Computed values

Within DFT (PBEsol), the band of the symmetric C-H stretch of CH3 bonded to N (2 modes per cell) at the reacting site after the step O-H* + SiMe2(NMe2)2 → O-SiMe2(NMe2)* + HNMe2 on (101) surface of α-cristobalite SiO2 with 4.9 Q³ silanols/nm² (lateral cell size 1.6 nm²) (remark: not checked against measurements; the product may have lower forms) is found to have an infrared intensity (per cell, field normal to the surface) of 31 km/mol.

Within DFT (PBEsol), the band of the antisymmetric N-H stretch of NH2 bonded to Si (4 modes per cell) at the reacting site before the step N-H* + HfCl4 → N-HfCl3* + HCl on Si(100)-(2×1), with one NH2 and one H on each dimer, and every NH2 on the same side of the row (1.2 nm² cell) (remark: not checked against measurements) is found to have an infrared intensity (per cell, field normal to the surface) of 3.8 km/mol.

The band of the rock of CH3 bonded to N (mixed with the antisymmetric deformation of CH3 bonded to N; the highest in wavenumber of 3 such; one mode per cell) at the reacting site after the step SiMe3(NMe2) → SiMe3* + NMe2* on adsorbate-free α-Al2O3(0001) (lateral cell size 1.4 nm²) was studied in rev-vdW-DF2 (remark: not checked against measurements; the product may have lower forms), where its infrared intensity (per cell, field normal to the surface) equals 23 km/mol.

The band of the antisymmetric C-H stretch of CH3 bonded to C (6 modes per cell) at the reacting site after the step N-H* + Hf(NEtMe)4 → N-Hf(NEtMe)3* + HNEtMe on β-Si3N4(0001) with surface densities of 6.0 nm⁻² for NH2 and 6.0 nm⁻² for NH (lateral cell size 1.5 nm²) was studied in rev-vdW-DF2 (remark: not checked against measurements; the product may have lower forms), where its infrared intensity (per cell, field normal to the surface) equals 30 km/mol.